Calculated properties

[scalar-relativistic LDA] isolated neutral C–Ar atom pair, lowest electronic state found, classical scattering by the repulsive part of the potential, by centre-of-mass energy (remark: not checked against measurements): momentum-transfer cross section (at 100 eV) = 2.04 Å², momentum-transfer cross section (at 300 eV) = 1.10 Å², momentum-transfer cross section (at 1000 eV) = 0.436 Å², momentum-transfer cross section (at 3000 eV) = 0.167 Å²
[scalar-relativistic CCSD(T)] isolated neutral Cd–Bi atom pair, lowest electronic state found, classical scattering by the repulsive part of the potential, by centre-of-mass energy (remark: not checked against measurements): momentum-transfer cross section (at 100 eV) = 5.89 Å², momentum-transfer cross section (at 300 eV) = 3.92 Å²
[scalar-relativistic CCSD(T)] isolated neutral Te–Te atom pair, lowest electronic state found, classical scattering by the repulsive part of the potential, by centre-of-mass energy (remark: not checked against measurements): momentum-transfer cross section (at 100 eV) = 5.95 Å², momentum-transfer cross section (at 300 eV) = 3.80 Å²
[scalar-relativistic Hartree-Fock] isolated neutral Sc–Tl atom pair, lowest electronic state found, classical scattering by the repulsive part of the potential, by centre-of-mass energy (remark: not checked against measurements): momentum-transfer cross section (at 100 eV) = 4.95 Å², momentum-transfer cross section (at 300 eV) = 2.98 Å², momentum-transfer cross section (at 1000 eV) = 1.61 Å², momentum-transfer cross section (at 3000 eV) = 0.849 Å²
[scalar-relativistic MP2] an isolated pair of neutral Na and Pb atoms, lowest electronic state found, classical scattering by the repulsive part of the potential, by centre-of-mass energy (remark: not checked against measurements): momentum-transfer cross section (at 100 eV) = 3.97 Å², momentum-transfer cross section (at 300 eV) = 2.41 Å², momentum-transfer cross section (at 1000 eV) = 1.22 Å², momentum-transfer cross section (at 3000 eV) = 0.606 Å²
[scalar-relativistic PBE0] isolated neutral Y–La atom pair, lowest electronic state found, classical scattering by the repulsive part of the potential, by centre-of-mass energy (remark: not checked against measurements): momentum-transfer cross section (at 100 eV) = 5.68 Å², momentum-transfer cross section (at 300 eV) = 3.56 Å², momentum-transfer cross section (at 1000 eV) = 1.91 Å², momentum-transfer cross section (at 3000 eV) = 1.02 Å²
[scalar-relativistic PBE0] isolated neutral P–Ru atom pair, lowest electronic state found, classical scattering by the repulsive part of the potential, by centre-of-mass energy (remark: not checked against measurements): momentum-transfer cross section (at 100 eV) = 3.62 Å², momentum-transfer cross section (at 300 eV) = 2.28 Å², momentum-transfer cross section (at 1000 eV) = 1.16 Å², momentum-transfer cross section (at 3000 eV) = 0.560 Å²
[scalar-relativistic Hartree-Fock] isolated neutral In–Xe atom pair, lowest electronic state found, classical scattering by the repulsive part of the potential, by centre-of-mass energy (remark: not checked against measurements): momentum-transfer cross section (at 100 eV) = 5.97 Å², momentum-transfer cross section (at 300 eV) = 3.75 Å², momentum-transfer cross section (at 1000 eV) = 2.13 Å², momentum-transfer cross section (at 3000 eV) = 1.13 Å²
[scalar-relativistic r²SCAN] isolated neutral Cl–W atom pair, lowest electronic state found, classical scattering by the repulsive part of the potential, by centre-of-mass energy (remark: not checked against measurements): momentum-transfer cross section (at 100 eV) = 4.13 Å², momentum-transfer cross section (at 300 eV) = 2.56 Å², momentum-transfer cross section (at 1000 eV) = 1.37 Å², momentum-transfer cross section (at 3000 eV) = 0.705 Å²
[scalar-relativistic r²SCAN] an isolated pair of neutral Y and Pb atoms, lowest electronic state found, classical scattering by the repulsive part of the potential, by centre-of-mass energy (remark: not checked against measurements): momentum-transfer cross section (at 100 eV) = 5.80 Å², momentum-transfer cross section (at 300 eV) = 3.64 Å², momentum-transfer cross section (at 1000 eV) = 2.06 Å², momentum-transfer cross section (at 3000 eV) = 1.13 Å²
[scalar-relativistic r²SCAN] isolated neutral Br–Sn atom pair, lowest electronic state found, classical scattering by the repulsive part of the potential, by centre-of-mass energy (remark: not checked against measurements): momentum-transfer cross section (at 100 eV) = 4.97 Å², momentum-transfer cross section (at 300 eV) = 3.12 Å², momentum-transfer cross section (at 1000 eV) = 1.75 Å², momentum-transfer cross section (at 3000 eV) = 0.912 Å²
[scalar-relativistic PBE0] an isolated pair of neutral B and Pd atoms, lowest electronic state found, classical scattering by the repulsive part of the potential, by centre-of-mass energy (remark: not checked against measurements): momentum-transfer cross section (at 100 eV) = 2.27 Å², momentum-transfer cross section (at 300 eV) = 1.37 Å², momentum-transfer cross section (at 1000 eV) = 0.630 Å², momentum-transfer cross section (at 3000 eV) = 0.272 Å²
[scalar-relativistic MP2] isolated neutral As–Rh atom pair, lowest electronic state found, classical scattering by the repulsive part of the potential, by centre-of-mass energy (remark: not checked against measurements; far from CCSD(T), as second order isn't enough): momentum-transfer cross section (at 100 eV) = 4.34 Å², momentum-transfer cross section (at 300 eV) = 2.85 Å², momentum-transfer cross section (at 1000 eV) = 1.55 Å², momentum-transfer cross section (at 3000 eV) = 0.823 Å²
[scalar-relativistic ωB97M-V] an isolated pair of neutral K and Zr atoms, lowest electronic state found, classical scattering by the repulsive part of the potential, by centre-of-mass energy (remark: not checked against measurements): momentum-transfer cross section (at 100 eV) = 4.29 Å², momentum-transfer cross section (at 300 eV) = 2.53 Å², momentum-transfer cross section (at 1000 eV) = 1.27 Å², momentum-transfer cross section (at 3000 eV) = 0.607 Å²
[scalar-relativistic Hartree-Fock] isolated neutral Be–Pd atom pair, lowest electronic state found, classical scattering by the repulsive part of the potential, by centre-of-mass energy (remark: not checked against measurements): momentum-transfer cross section (at 100 eV) = 2.21 Å², momentum-transfer cross section (at 300 eV) = 1.23 Å², momentum-transfer cross section (at 1000 eV) = 0.545 Å², momentum-transfer cross section (at 3000 eV) = 0.230 Å²
[scalar-relativistic Hartree-Fock] isolated neutral F–La atom pair, lowest electronic state found, classical scattering by the repulsive part of the potential, by centre-of-mass energy (remark: not checked against measurements): momentum-transfer cross section (at 100 eV) = 3.18 Å², momentum-transfer cross section (at 300 eV) = 2.01 Å², momentum-transfer cross section (at 1000 eV) = 1.01 Å²